According to PBEsol, a Pb dopant on a Pt site in Cu3Au-type TiPt3 (1 in 24) has a substitution energy of 3.33 eV.
According to r2SCAN, a Ca dopant on a Ba site in Ba2SrAu (#123) (1 in 16) has a substitution energy of 0.14 eV.
According to r2SCAN, a F dopant on a N site in pyrite-type GeN2 (#205) (1 in 16) has a substitution energy of -1.13 eV.
According to HSE06, Co substituting for Ni in PdNiF6 (R-3) (1 in 4) (remark: doubtful: it includes the strain energy of another functional's geometry) has a substitution energy of -0.26 eV.